Simulation summary

1. amorphous-phase GeSe₂, one CO molecule, at one cell's bottleneck, centred 2.36 Å from the nearest atom of the undisturbed glass, closest contact O to Se 3.06 Å: r2SCAN+rVV10 (remark: a learned potential made the glass; one of the path's saddles is unconfirmed, so the barrier may be too low) diffusion jump length λ 4.8 Å, max net atomic shift over the hop (glass atoms only) 0.9 Å, barrier height of that single hop above the higher of its two minima, at coarser numerical settings 0.29 eV, diffusion barrier of that individual hop from its more stable site, with coarser settings 0.62 eV
2. amorphous-phase La₂Si₂O₇, one H2O molecule, at one cell's bottleneck, in a ring of 3 La, 1 Si and 4 O atoms, centred 1.66 Å from the nearest atom of the undisturbed glass, closest contact H to O 1.40 Å: r2SCAN+rVV10 (remark: a learned potential made the glass; bonds of the glass change; for the intact gas, which may also react with the glass) diffusion jump length λ 2.8 Å, max net atomic shift over the hop (glass atoms only) 1.4 Å, barrier height of that single hop above the higher of its two minima, at coarser numerical settings 0.54 eV, diffusion barrier of that individual hop from its more stable site, with coarser settings 1.11 eV
3. amorphous-phase CaMgSi₂O₆, one H2O molecule, at one cell's bottleneck, in a ring of 3 Ca, 1 Mg, 2 Si and 6 O atoms, centred 1.14 Å from the nearest atom of the undisturbed glass, closest contact H to O 1.37 Å: r2SCAN+rVV10 (remark: a learned potential made the glass; bonds of the glass change; for the intact gas, which may also react with the glass; a lower path may be missing) diffusion jump length λ 3.2 Å, max net atomic shift over the hop (glass atoms only) 1.5 Å, barrier height of that single hop above the higher of its two minima, at coarser numerical settings 1.04 eV, diffusion barrier of that individual hop from its more stable site, with coarser settings 1.86 eV
4. amorphous SiO₂ containing one OH for every six silicon atoms (simulated as Si₃₆O₇₅H₆), one Cl2 molecule, at one cell's bottleneck, in a ring of 8 Si and 8 O atoms, centred 0.69 Å from the nearest atom of the undisturbed glass, closest contact Cl to H 2.17 Å: r2SCAN+rVV10 (remark: the glass is a bond-switching model; a lower path may be missing) diffusion jump length λ 2.3 Å, max net atomic shift over the hop (glass atoms only) 0.5 Å, barrier height of that single hop above the higher of its two minima, at coarser numerical settings 0.24 eV, diffusion barrier of that individual hop from its more stable site, with coarser settings 0.60 eV